Task: estimate the rev-vdW-DF2 result for a single Y adatom on bare Ti-terminated TiN(111) (remark: the program warned about an electronic state).
Answer: nearest Ti neighbor distance in the transition-state geometry of the most favorable hop 2.80 Å, adatom z coordinate at the saddle point of the easiest hop, with the clean surface's topmost atom at z = 0 2.41 Å, atoms-in-molecules (AIM) charge at the saddle point of the minimum-barrier hop 0.54 e and adatom spin moment magnitude (Hirshfeld) at the lowest-barrier hopping saddle point 0.07 μ_B